HISS gives oxygen vacancy with incorporated nitrogen near the interface between amorphous Al2O3 and the amorphous InGaZn4O7 beneath it (a-InGaZn4O7 side of interface 1, d = 1.0 Å) (remark: one site in one model; a lower structure may be missing; a nearby site is lower; a lower state of another sort isn't counted; includes a wider rearrangement of the stack; an unsure charge correction; not checked against measurements) a dissociation energy for release of a free N atom, E_F = E_VBM of a-InGaZn4O7 of 6.28 eV.

r2SCAN+rVV10 gives the reaction O-WF5* + H2S → O-WF4(SH)* + HF (co-reactant's ligand exchange; following O-H* + WF6 → O-WF5* + HF; the grafted W is bonded to one O of the surface) on (101) face of α-cristobalite (SiO2) bearing 4.9 single silanols (≡Si–OH) per square nanometre (cell area 1.63 nm²) (remark: not checked against measurements) an initial-state adsorption energy ΔE_ads (negative if energetically favourable) of -0.42 eV, an energy of the separated products relative to the separated reactants of 0.67 eV, a reaction energy ΔE at the best site sampled, with reactants and products at infinite separation of 0.56 eV, a ΔE_rxn from separated reactants to products still adsorbed on the surface of 0.14 eV and an energy cost of releasing the product molecule from the surface into the gas phase of 0.53 eV.

binary-encounter-Bethe (BEB) theory on G0W0 levels//ωB97X-D3(BJ) gives gaseous StBu (name: tert-butanethiyl radical) (remark: not checked against measurements) a total ionization cross section at an incident electron energy of 70 eV of 15.6 Å², a total ionization cross section at an incident electron energy of 100 eV of 14.9 Å², a total ionization cross section at an incident electron energy of 200 eV of 11.5 Å², a total ionization cross section at an incident electron energy of 500 eV of 6.61 Å² and a total ionization cross section at an incident electron energy of 1000 eV of 3.97 Å².

r2SCAN on HSE06 geometries predicts that a Zn_Ga-v_As pair in zinc blende gallium arsenide (charge -1, spin 1/2, about Cs symmetry, nucleus: As with 4 Ga at 2.45 to 2.49 Å, 2.49 Å from the atom with the most spin) (remark: this charge is never the stable one; the isotropic part lacks core polarization; in a test radical the isotropic part was over 25% off the all-electron value) has a Fermi contact hyperfine constant of ⁷⁵As of 124 MHz and a b(⁷⁵As) (anisotropic hf term, A∥ = a + 2b) of 15.6 MHz.

DD-PBE0 on HSE06 geometries gives Mg on Hf's site next to Si on Hf's site in HfO2 [Pca21] (charge -3, spin 1/2, about C1 symmetry, nucleus: O with 1 Si at 1.70 Å and 2 Hf at 2.08 to 2.23 Å, 1.7 Å from the atom with the most spin) (remark: the electron may be partly the host's own; the sign means little, as η is near 1) a ¹⁷O nuclear quadrupole coupling e²Qq/h of -3.62 MHz.

r²SCAN predicts that Zn2SnO4 (P4122) with Cl on 3.12% of the O sites (1.5×10²¹ cm⁻³) (periodic array of neutral dopants, site beside 3 Zn and 1 Sn, at the undoped r2SCAN lattice, site symmetry 1, no spin-orbit coupling) (remark: not checked against measurements) has a Fermi level position above the CBM of 1.365 eV.

PBEsol ΔSCF on HSE06+D3(BJ) geometries gives a Hf atom (bonded to 6 O at 1.95 to 2.69 Å; 2.5 Å from the defect's centre; 2.5 Å into the amorphous HfO2 from the interface) at an O vacancy (charge +2; 1.1 Å into the amorphous HfO2 from the interface) in a stack of amorphous HfO2 on monolayer MoS2 (remark: atoms' shifts narrowly missed their lab check; one small model of the interface; the defect has rebonded away from its first site; the frozen core made Hf's shifts 21% too large in test molecules) a Hf 4f chemical shift from the average binding energy in the bulk-like region of the amorphous HfO2 in the absence of the defect of 0.00 eV, a hafnium 4f chemical shift excluding final-state screening, referred to the average photoemission line inside the amorphous HfO2 film without the defect of 0.03 eV and a final-state shift ΔE_FS(Hf 4f) vs. the mean line inside a-HfO2 without the defect of -0.03 eV.

PBEsol on r2SCAN geometries predicts that Mn on Si's site in Ni2Si [Pnma] (rich limits set by the pure elements or spontaneous vacancies, ignoring other compounds) (remark: not checked against measurements) has a defect formation energy of dissolved Mn, Ni-rich chemical potentials, bulk Mn reference of -0.06 eV and a defect formation energy of dissolved Mn, Si-rich chemical potentials, bulk Mn reference of 1.82 eV.

HSE predicts that the point defect Ru_Ge in cristobalite-like germanium diselenide [I-42d, tetragonal] (using elemental reference phases for the atomic chemical potentials) (remark: a hybrid suits this metal reservoir poorly; not checked against measurements) has a defect formation energy at mid-gap of 1.27 eV, a stable charge state q at midgap E_F of 0.00 e, a formation energy (charge +1, Fermi level at VBM) of 0.74 eV, a formation energy (charge 0, Fermi level at VBM) of 1.27 eV and a formation energy (charge -3, Fermi level at VBM) of 6.90 eV.

r²SCAN gives an In atom (bonded to 5 O; 2.94 Å from the defect) at an O vacancy holding two H (charge +2; as one H on metal and a hydroxyl; the missing O was bonded to 1 In, 1 Ga and 1 Zn; nearest metals Zn at 1.9 Å, Ga at 2.1 Å, In at 2.9 Å, Ga at 3.3 Å and Ga at 3.3 Å) in a-InGaZnO (In:Ga:Zn = 1:2:1) (remark: not checked against measurements; a learned potential made the glass; without the cell's charged background, about 0.2 eV higher per unit of positive charge; with the core hole its sign may differ) a ΔE_B(In 1s, initial state) with respect to the pristine-film In average of 0.30 eV and a ΔE_B(In 1s, initial state) with respect to the same site in the defect-free cell of 0.20 eV.

HSE gives interstitial Si near the interface of SiO2 on Si(001) (model 3) (depth 5.4 Å in Si (interface 1), bonded to 4 Si in charge state +2 and to 4 Si in charge state -1) (remark: one site in one model; a metastable level; the defect moves or rebonds away from this site; its depth differs with its charge; this method missed its lab check; includes rebonding) an E − E_v of Si for the vertical 0 → +1 transition of 0.01 eV, a reorganisation energy released in charge state +1 after vertical charge transition from 0 of 0.46 eV and a configuration coordinate displacement ΔQ for the +1/0 transition of 10.4 amu^½ Å.

r²SCAN gives an isolated [100] wire in vacuum, 1.52 nm in diameter, of osmium monosilicide [Pm-3m, cubic] (modeled as a periodic Os21Si21 cell of 42 atoms) a fraction of bulk bonds broken in the ideal cut (bond cutoff 3.05 Å) of 17 % and an undercoordinated atom fraction (as cut, before relaxation) of 57 %.